Compound  System  Method  Minimum F-Rh distance from the solute [Å]  Bader partial charge of the F impurity atom [e]  Voronoi volume of the F solute [Å3]
F at the Σ5 (001) twist grain boundary in fcc Rh  most stable site, one solute atom per 0.72 nm²  r²SCAN  2.07  -0.68  14.8